Calculated properties

crystal; space group; theory; enthalpy of formation [eV per atom]
LaTiAs2; P4/nmm; r2SCAN+rVV10; -1.19
tetragonal Pd5CoTiSc; P4/mmm, tetragonal; DFT-r2SCAN; -0.66
NiCoMoS4; P-4m2; r2SCAN+rVV10; -0.67
monoclinic RuCu2O4; P2/m, monoclinic; DFT-r2SCAN; -0.86
triclinic Al3C; P1, triclinic; DFT-r2SCAN; -0.06
monoclinic Zr4N5; C2/m, monoclinic; DFT-r2SCAN; -1.84
trigonal Ir2YO6; P-31m, trigonal; DFT-r2SCAN; -1.66
trigonal RuAgS3; P3m1, trigonal; r2SCAN+rVV10; -0.17
tetragonal TiFeBa3N4; P-42m, tetragonal; DFT-r2SCAN; -0.78
trigonal Cu2MgCaAs2; P-3m1, trigonal; DFT-r2SCAN; -0.68
monoclinic InCuXeBr4; C2/c, monoclinic; r2SCAN+rVV10; -0.66
monoclinic Ta3Ti3N5; C2/m, monoclinic; DFT-r2SCAN; -1.51
triclinic CrP2N5; P-1, triclinic; r2SCAN+rVV10; -0.45
triclinic Li3MoO5H; P-1, triclinic; DFT-r2SCAN; -2.08
orthorhombic Co4YSi; Cmmm, orthorhombic; DFT-r2SCAN; -0.28
orthorhombic AgTaBa; Cmmm, orthorhombic; DFT-r2SCAN; -0.10
orthorhombic Ti4Mn3Li8O15; Cmc21, orthorhombic; r2SCAN+U; -2.65
tetragonal FeNbC; P4/nmm, tetragonal; DFT-r2SCAN; -0.40
cubic Co4WNb; F-43m, cubic; DFT-r2SCAN; 0.02
orthorhombic Cu3BaSbO5; P2221, orthorhombic; DFT-r2SCAN; -1.43
TiTe; P4/nmm; DFT-r2SCAN; -0.77
ZrPt4Al; I4/mmm; DFT-r2SCAN; -1.11
triclinic Sn2Cu2O5; P1, triclinic; r2SCAN+rVV10; -1.40
Ir2O3F; P-1; DFT-r2SCAN; -0.92